DFT results

Calculations on a pair made of nitrogen on a lattice site and the nickel interstitial in silicon (Si) (net spin 0 μB at charge +1 and 1 μB at charge 0, in a metastable form at charge 0) with DFT (r2SCAN) (remark: such values missed their lab check) yield a relaxation energy (charge +1, from the geometry of charge 0) of 0.20 eV, a Huang Rhys factor (charge +1, from the geometry of charge 0) of 10, an effective phonon energy (charge +1, along the +1/0 configuration coordinate) of 19 meV, a relaxation energy (charge 0, from the geometry of charge +1) of 0.15 eV, a Huang Rhys factor (charge 0, from the geometry of charge +1) of 8.7 and an effective phonon energy (charge 0, along the +1/0 configuration coordinate) of 17 meV. With LC-ωPBE-D3(BJ)/SMD//B3LYP-D4, we obtain for Si–N bond scission by aqueous HF/HCl in the SiN_x model cluster Si(NH2)2(OH)-N(SiH3)2 (3 further explicit waters, etchant at 1 mol/L, its parts already together, associative path) (remark: this method missed its lab check) a Gibbs energy of the fourth intermediate relative to the separated reactants (adduct, 25 °C) of -72.3 kJ/mol, a Gibbs energy of the fifth transition state relative to the separated reactants (H transfer, 25 °C) of -49.3 kJ/mol, a Gibbs energy of the fifth intermediate relative to the separated reactants (adduct, 25 °C) of -104.8 kJ/mol, a Gibbs energy of the sixth transition state relative to the separated reactants (Si-N breaks, 25 °C) of -81.9 kJ/mol and a Gibbs energy of the product complex relative to the separated reactants (25 °C) of -133.8 kJ/mol. With DFT (r2SCAN), we obtain for a Ga atom (neighbours O at 1.86, 1.88, 1.89, 1.94 and 2.14 Å; nearest metal Zn at 2.94 Å; 4.63 Å from the defect) at an O vacancy holding one H (charge 0; as H on metal; the missing O was bonded to 3 Ga; nearest metals Ga at 1.7 Å, Ga at 1.9 Å, Ga at 2.3 Å, Zn at 3.4 Å and Zn at 3.7 Å) in amorphous gallium-zinc oxide (1:2 Ga:Zn) (remark: not checked against measurements; a learned potential made the glass; it may ionize in a larger cell; this method's Ga and In couplings were 30 to 70% too small in two measured radicals; the isotropic part lacks core polarization; this form is never the stable one in HSE06) an isotropic ⁶⁹Ga hyperfine coupling of 157 MHz, a principal ⁶⁹Ga hyperfine value (smallest in size) of 153 MHz, a principal ⁶⁹Ga hyperfine value (middle in size) of 153 MHz and a principal ⁶⁹Ga hyperfine value (largest in size) of 165 MHz. With r2SCAN+rVV10, we obtain for the band of the Si-O stretch of O bonded to In and Si (one mode per cell) at the reacting site after the step O-SiMe3* + InMe3 → O-InMe2* + SiMe4 (earlier: SiMe3(NMe2) binds at O-H and loses NMe2 as HNMe2) on α-cristobalite SiO2(101) surface with 4.9 single silanol groups per nm² (1.6 nm² cell) (remark: not checked against measurements; the product may have lower forms) an infrared intensity (per cell, field normal to the surface) of 160 km/mol. Calculations on a (001) superlattice of perovskite BaTiO3 and BaZrO3 (3 and 1 cation planes in turn, stress-free, space group Pmc21, pseudocubic axes a ≤ b) with DFT (LDA) (remark: the same calculation in PBEsol on the r2SCAN+rVV10 structure missed its lab check) yield an optical permittivity along a of 5.54, an optical permittivity along b of 5.54 and an optical permittivity along c of 5.90. Calculations on a Zn atom (neighbours O at 1.94, 1.94, 1.94 and 2.11 Å; nearest metal Zn at 2.86 Å; 7.27 Å from the defect) at an O vacancy holding one H (charge 0; as H on metal; the missing O was bonded to 1 Ga and 2 Zn; nearest metals Zn at 1.8 Å, Zn at 2.1 Å, Zn at 2.7 Å, Ga at 2.7 Å and Zn at 2.8 Å) in amorphous Ga-Zn oxide (Ga:Zn = 1:5) with HSE06 on r2SCAN geometries (remark: a learned potential made the glass; this form is never the stable one in HSE06) yield a net s spin on the atom (in its PAW sphere) of 0.002 electrons, a net p spin on the atom (in its PAW sphere) of 0.003 electrons and a net d spin on the atom (in its PAW sphere) of 0.002 electrons. Calculations on O_i near the SiO2/Si3N4 interface (0.5 Å into the amorphous SiO2 from interface 2, bonded to 2 Si at charge +2, bonded to 2 Si at charge -2) with hybrid DFT (HSE06) (remark: one site in one model; includes a wider rearrangement of the stack; this method missed its lab check; includes rebonding) yield a vertical level above valence band of amorphous Si3N4 (charge +1 to 0) of 2.46 eV, a relaxation energy after the vertical transition (charge +1 to 0) of 1.26 eV and a mass-weighted displacement ΔQ between the charge states (+1/0) of 13.3 amu^½ Å. With RPBE//r2SCAN+rVV10, we obtain for a neutral S atom on Ge's site in H-covered Ge(001)-2×1 (1.28 nm² cell) (remark: r2SCAN+rVV10 missed its lab check; includes a rearrangement of the surface) a segregation energy from the ninth atomic layer to the top atomic layer (negative if favourable) of -1.00 eV, a segregation energy from the ninth atomic layer to the third atomic layer (between the dimer rows) (negative if favourable) of -0.20 eV and a segregation energy from the ninth atomic layer to the third atomic layer (under a dimer row) (negative if favourable) of -0.73 eV.